DFT results

Crystal, Case, Functional, "Core-level Ir 4f7/2 binding energy (from the Fermi level, calibrated to one measured line) [eV]", Core-level Ir 4f7/2 binding-energy shift (relative to the substrate's own line) [eV]
bare Ir(111), "surface Ir atom (bonded to 9 Ir, and to 2 C of the adsorbate; 0.1 Å above the adsorbate-free surface's top heavy atom) beside intact adsorbed C2H2, coverage 0.98 per nm²", PBEsol ΔSCF on r2SCAN+rVV10 geometries, 60.63, -0.17